We ran HSEsol on SrPbHfTiO6 [I-4] (remark: doubtful: it includes the strain energy of another functional's geometry) and found that its energy of mixing from Sr2HfTiO6 and Pb2HfTiO6 in the I4/m structure is -0.796 meV/atom.